With HSE03, we obtain for C11H7AuIN in P-1 (under 4 GPa) a calculated minimum vertical band gap of 2.821 eV.

Calculations on wurtzite MgS (initialized in the wurtzite phase) with DD-r2SCANH yield a calculated minimum vertical band gap of 5.697 eV.

Calculations on SrCu2O2 in I41/amd (+0.75% uniaxial strain parallel to [110]) with HSE06 yield a calculated minimum vertical band gap of 3.252 eV, a harmonic mean of the directional hole effective masses of 0.837 m_0, a total energy per atom referenced to zero strain of 0.080 meV atom⁻¹ and a σ_uniaxial (tensile > 0) of 0.438 GPa. When unstrained SrCu2O2 (I41/amd) is measured, the band gap is 3.3 eV (298 K).

With WC, we obtain for Ba2STe in P4/nmm a calculated minimum vertical band gap of 1.392 eV.

Calculations on BaSr3O3 in Imm2 (+1% biaxial strain in the (001) plane) with HSE06 yield a calculated minimum vertical band gap of 0.612 eV.

Calculations on Mg4HgPbSe4Te2 in Cm with HSE06 yield a calculated minimum vertical band gap of 2.050 eV.

With DD-PBE0, we obtain for Ge8H26Al2N4 in P-1 a calculated minimum vertical band gap of 6.162 eV.

With r²SCAN, we obtain for ScInGaAlAs4 in Pm (at 1 GPa) a calculated minimum vertical band gap of 1.037 eV.